Simulation summary

Calculations on an In atom (with a share of the trapped electrons; neighbours O at 2.18, 2.21, 2.27 and 2.55 Å; nearest metal In at 2.73 Å; 3.71 Å from the defect) at an O vacancy holding one H (charge -1; as H on metal; the missing O was bonded to 3 In and 1 Zn; nearest metals Zn at 1.6 Å, In at 2.1 Å, In at 2.2 Å, In at 3.6 Å and In at 3.7 Å) in amorphous indium gallium zinc oxide with an atomic ratio of In:Ga:Zn = 4:1:1 with r²SCAN (remark: not checked against measurements; a learned potential made the glass; it may ionize in a larger cell; metals trap two of the electrons, and in HSE06 such forms are almost never as stable as charge +1; includes a lasting rearrangement of the glass; without the cell's charged background, about 0.2 eV higher per unit of positive charge; with the core hole its sign may differ) yield an initial-state In 1s binding-energy shift (relative to its element's mean in the defect-free film) of 0.48 eV and an initial-state In 1s binding-energy shift (relative to the same atom without the defect) of 0.33 eV.
With r²SCAN, we obtain for an In atom (bonded to 6 O; 2.57 Å from the defect) at interstitial H (charge -1; as a hydroxyl; nearest metals Zn at 2.4 Å, In at 2.5 Å, In at 2.5 Å, In at 2.6 Å and In at 2.9 Å) in amorphous indium gallium zinc oxide with an atomic ratio of In:Ga:Zn = 2:3:1 (remark: not checked against measurements; a learned potential made the glass; metals trap two of the electrons, and in HSE06 such forms are almost never as stable as charge +1; includes a lasting rearrangement of the glass; without the cell's charged background, about 0.2 eV higher per unit of positive charge; with the core hole its sign may differ) an initial-state In 1s binding-energy shift (relative to its element's mean in the defect-free film) of 0.06 eV and an initial-state In 1s binding-energy shift (relative to the same atom without the defect) of 0.17 eV.
Calculations on an In atom (bonded to 5 O; 3.31 Å from the defect) at an O vacancy holding one H (charge +1; as H on metal; the missing O was bonded to 3 In and 1 Zn; nearest metals In at 2.1 Å, In at 2.2 Å, Zn at 2.4 Å, In at 2.8 Å and In at 3.4 Å) in amorphous indium gallium zinc oxide with an atomic ratio of In:Ga:Zn = 10:1:1 with r²SCAN (remark: not checked against measurements; a learned potential made the glass; without the cell's charged background, about 0.2 eV higher per unit of positive charge; with the core hole its sign may differ) yield an initial-state In 1s binding-energy shift (relative to its element's mean in the defect-free film) of 0.06 eV and an initial-state In 1s binding-energy shift (relative to the same atom without the defect) of 0.24 eV.
Calculations on an In atom (bonded to 5 O; 3.30 Å from the defect) at interstitial H (charge -1; as H on metal; nearest metals Zn at 1.7 Å, In at 1.9 Å, Zn at 2.3 Å, In at 2.7 Å and In at 3.3 Å) in amorphous indium gallium zinc oxide with an atomic ratio of In:Ga:Zn = 3:1:1 with r²SCAN (remark: not checked against measurements; a learned potential made the glass; usually not the lowest form at this charge; includes a lasting rearrangement of the glass; without the cell's charged background, about 0.2 eV higher per unit of positive charge; with the core hole its sign may differ) yield an initial-state In 1s binding-energy shift (relative to its element's mean in the defect-free film) of 0.39 eV and an initial-state In 1s binding-energy shift (relative to the same atom without the defect) of -0.07 eV.
Calculations on an In atom (bonded to 6 O; 2.85 Å from the defect) at interstitial H (charge +1; as a hydroxyl; nearest metals In at 2.5 Å, In at 2.7 Å, In at 2.8 Å, In at 2.8 Å and In at 2.9 Å) in non-crystalline In-Zn oxide of metal composition In:Zn = 5:1 with r²SCAN (remark: not checked against measurements; a learned potential made the glass; without the cell's charged background, about 0.2 eV higher per unit of positive charge; with the core hole its sign may differ) yield an initial-state In 1s binding-energy shift (relative to its element's mean in the defect-free film) of 0.32 eV and an initial-state In 1s binding-energy shift (relative to the same atom without the defect) of 0.28 eV.
With r²SCAN, we obtain for an In atom (bonded to 6 O; 4.00 Å from the defect) at interstitial H (charge -1; as a hydroxyl; nearest metals Ga at 2.4 Å, In at 2.5 Å, Zn at 2.6 Å, In at 2.7 Å and Zn at 2.7 Å) in amorphous InGaZnO4 quenched at 270 K/ps (remark: not checked against measurements; a learned potential made the glass; it may ionize in a larger cell; metals trap two of the electrons, and in HSE06 such forms are almost never as stable as charge +1; includes a lasting rearrangement of the glass; without the cell's charged background, about 0.2 eV higher per unit of positive charge; with the core hole its sign may differ) an initial-state In 1s binding-energy shift (relative to its element's mean in the defect-free film) of -0.50 eV and an initial-state In 1s binding-energy shift (relative to the same atom without the defect) of 0.07 eV.
Calculations on an In atom (bonded to 5 O; to 6 O without the defect; 2.57 Å from the defect) at an O vacancy (charge +2; the missing O was bonded to 4 In; nearest metals In at 2.2 Å, In at 2.5 Å, In at 2.6 Å, In at 2.6 Å and Zn at 2.9 Å) in amorphous In-Zn oxide (In:Zn = 1:3) with r²SCAN (remark: not checked against measurements; a learned potential made the glass; without the cell's charged background, about 0.2 eV higher per unit of positive charge; with the core hole its sign may differ) yield an initial-state In 1s binding-energy shift (relative to its element's mean in the defect-free film) of -0.04 eV and an initial-state In 1s binding-energy shift (relative to the same atom without the defect) of 0.35 eV.
With r²SCAN, we obtain for an In atom (bonded to 5 O and 1 H; to 5 O without the defect; 2.06 Å from the defect) at interstitial H (charge -1; as H on metal; nearest metals In at 1.8 Å, In at 2.1 Å, Zn at 2.6 Å, Ga at 3.1 Å and In at 3.2 Å) in amorphous indium gallium zinc oxide with an atomic ratio of In:Ga:Zn = 3:1:2 (remark: not checked against measurements; a learned potential made the glass; usually not the lowest form at this charge; without the cell's charged background, about 0.2 eV higher per unit of positive charge; with the core hole its sign may differ) an initial-state In 1s binding-energy shift (relative to its element's mean in the defect-free film) of -0.31 eV and an initial-state In 1s binding-energy shift (relative to the same atom without the defect) of -0.31 eV.
With r²SCAN, we obtain for an In atom (bonded to 6 O; 3.63 Å from the defect) at interstitial H (charge -1; as H on metal; nearest metals Zn at 1.6 Å, Ga at 1.8 Å, In at 3.0 Å, Zn at 3.5 Å and In at 3.5 Å) in amorphous indium gallium zinc oxide with an atomic ratio of In:Ga:Zn = 2:1:2 (remark: not checked against measurements; a learned potential made the glass; usually not the lowest form at this charge; includes a lasting rearrangement of the glass; without the cell's charged background, about 0.2 eV higher per unit of positive charge; with the core hole its sign may differ) an initial-state In 1s binding-energy shift (relative to its element's mean in the defect-free film) of -0.06 eV and an initial-state In 1s binding-energy shift (relative to the same atom without the defect) of 0.21 eV.
With r²SCAN, we obtain for an In atom (bonded to 6 O; 2.63 Å from the defect) at interstitial H (charge -1; as a hydroxyl; nearest metals Zn at 2.5 Å, In at 2.6 Å, In at 2.6 Å, Zn at 2.9 Å and Ga at 3.0 Å) in amorphous indium gallium zinc oxide with an atomic ratio of In:Ga:Zn = 2:2:1 (remark: not checked against measurements; a learned potential made the glass; metals trap two of the electrons, and in HSE06 such forms are almost never as stable as charge +1; includes a lasting rearrangement of the glass; without the cell's charged background, about 0.2 eV higher per unit of positive charge; with the core hole its sign may differ) an initial-state In 1s binding-energy shift (relative to its element's mean in the defect-free film) of 0.00 eV and an initial-state In 1s binding-energy shift (relative to the same atom without the defect) of -0.04 eV.
With r²SCAN, we obtain for an In atom (with a share of the trapped electrons; neighbours O at 2.07, 2.11, 2.26 and 2.33 Å; nearest metal In at 3.05 Å; 2.78 Å from the defect) at interstitial H (charge -1; as a hydroxyl; nearest metals Zn at 2.4 Å, Zn at 2.5 Å, In at 2.6 Å, In at 2.6 Å and In at 2.8 Å) in amorphous In-Zn oxide (In:Zn = 1:2) (remark: not checked against measurements; a learned potential made the glass; it may ionize in a larger cell; metals trap two of the electrons, and in HSE06 such forms are almost never as stable as charge +1; includes a lasting rearrangement of the glass; without the cell's charged background, about 0.2 eV higher per unit of positive charge; with the core hole its sign may differ) an initial-state In 1s binding-energy shift (relative to its element's mean in the defect-free film) of 0.07 eV and an initial-state In 1s binding-energy shift (relative to the same atom without the defect) of 0.28 eV.
Calculations on an In atom (neighbours O at 2.11, 2.17, 2.17, 2.20 and 2.32 Å; H at 1.88 Å; nearest metal Ga at 3.11 Å; 1.88 Å from the defect) at interstitial H (charge -1; as H on metal; nearest metals In at 1.9 Å, In at 2.1 Å, Ga at 2.2 Å, Zn at 3.0 Å and Zn at 3.1 Å) in amorphous indium gallium zinc oxide with an atomic ratio of In:Ga:Zn = 5:1:3 with r²SCAN (remark: not checked against measurements; a learned potential made the glass; usually not the lowest form at this charge; without the cell's charged background, about 0.2 eV higher per unit of positive charge; with the core hole its sign may differ) yield an initial-state In 1s binding-energy shift (relative to its element's mean in the defect-free film) of -0.08 eV and an initial-state In 1s binding-energy shift (relative to the same atom without the defect) of -0.44 eV.